## RbKMnBr4 [P21/m]
r²SCAN+U+rVV10 results
average QTAIM charge of Rb: 0.86 e
average QTAIM charge of K: 0.85 e
average QTAIM charge of Mn: 1.27 e
average QTAIM charge of Br: -0.75 e